{"compound": "α-cristobalite SiO2(101) slab with 4.9 single Si–OH groups per square nanometer of surface", "system": "reaction O-SiH2I* + H2O2 → O-SiHI(OH)* + H2O (oxidant's insertion; following O-H* + SiH2I2 → O-SiH2I* + HI; the grafted Si is bonded to one O of the surface), 1.63 nm² cell", "method": "transition-state theory on RPBE//r2SCAN+rVV10", "remark": "not checked against measurements; a lower path may exist; other bonds change too", "log10 of the pseudo-first-order rate constant (s⁻¹) for reaction of a free site with the gas at 1 Torr and 100 °C": -4.4, "log10 of the pseudo-first-order rate constant (s⁻¹) for reaction of a free site with the gas at 1 Torr and 200 °C": -3.3, "log10 of the pseudo-first-order rate constant (s⁻¹) for reaction of a free site with the gas at 1 Torr and 300 °C": -2.5, "log10 of the pseudo-first-order rate constant (s⁻¹) for reaction of a free site with the gas at 1 Torr and 400 °C": -2.0, "lg(k/s⁻¹) for passage over the barrier from the adsorbed state at 100 °C": 5.1}
{"compound": "Ge(100)-(2×1), with one SH and one H on each dimer, and every SH on the same side of the row", "system": "etch step (*Ge)2(*GeH)Ge(SH) + HF(g) → (*Ge)2(*GeH)GeF + H2S(g) (HF replacing SH), at the Ge that starts bonded to S at 2.27, Ge at 2.45, Ge at 2.46 and Ge at 2.51 Å, whose 2.27 Å bond breaks, 1.28 nm² cell", "method": "transition-state theory on HSE06-D3(BJ)//r2SCAN+rVV10", "remark": "r2SCAN+rVV10 missed its lab check on barriers", "log₁₀[r(1 Torr, 25 °C)/s⁻¹] for reaction from the gas phase (r per free site)": -11.8, "log₁₀[r(1 Torr, 250 °C)/s⁻¹] for reaction from the gas phase (r per free site)": -5.5, "log₁₀[r(1 Torr, 600 °C)/s⁻¹] for reaction from the gas phase (r per free site)": -2.1, "log10 of the rate constant in s⁻¹ for passage from the adsorbed state through the TS at 25 °C": -8.8, "log10 of the rate constant in s⁻¹ for passage from the adsorbed state through the TS at 250 °C": 0.3, "log10 of the rate constant in s⁻¹ for passage from the adsorbed state through the TS at 600 °C": 5.2}